Computed values

Q: What does DFT (r2SCAN) give for Br as a dilute alloying solute in hexagonal Al1 C3 Zr4 (P63/mmc, #194)?
A: The solution energy of Br on the C site is 1.24 eV, the E_sol(Br_C) at the solubility limit is 3.50 eV and the Br_C defect relaxation volume ΔV_rel is 11.2 Å³.

Task: estimate the DFT (r2SCAN) result for Br as a dilute alloying solute in Ti2GaC MAX phase (P63/mmc, #194).
Answer: solution energy of Br on the C site 1.96 eV, E_sol(Br_C) at the solubility limit 3.83 eV and Br_C defect relaxation volume ΔV_rel 12.8 Å³

Task: estimate the DFT (r2SCAN) result for a dilute Br solute in TiVC2 (R-3m).
Answer: solution energy of Br on the C site 3.33 eV, E_sol(Br_C) at the solubility limit 4.68 eV and Br_C defect relaxation volume ΔV_rel 15.9 Å³

Task: estimate the DFT (r2SCAN) result for Br as a dilute alloying solute in titanium aluminum carbide 312 MAX phase.
Answer: solution energy of Br on the C site 1.89 eV, E_sol(Br_C) at the solubility limit 3.85 eV and Br_C defect relaxation volume ΔV_rel 13.2 Å³

Task: estimate the DFT (r2SCAN) result for Br as a dilute alloying solute in orthorhombic C1 Ti1 V2 (Cmcm, #63).
Answer: solution energy of Br on the C site 1.20 eV, E_sol(Br_C) at the solubility limit 3.15 eV and Br_C defect relaxation volume ΔV_rel 12.2 Å³